Compound & Space group & Functional & Computed band gap E_g [eV] \\
\hline
AgMnO3 & Im-3 & HSE06 & 0.00 \\
Br8Mn2Rb3 & R-3m & HSE06 & 0.00 \\
HNaPSe3 & C2/m & r²SCAN & 1.58 \\
Cl6InNpTl & P42nm & r²SCAN+U & 1.34 \\
Ge2I6V & C2/m & HSE06 & 2.56 \\
AlO6VY2 & P21/c & HSE06 & 3.07 \\
Pt5GaSb & P4/mmm & HSE06 & 0.00 \\
CuIn2Zr6 & P-62m & r²SCAN & 0.00 \\
C2H4O6P2Sn2 & P21/c & r²SCAN+rVV10 & 4.00 \\
AsAu2Na4P & Amm2 & HSE06 & 0.78 \\
Sr3Fe2RhO9 & P4/mmm & HSE06 & 0.00 \\
Be4LiPt & F-43m & r²SCAN & 0.00 \\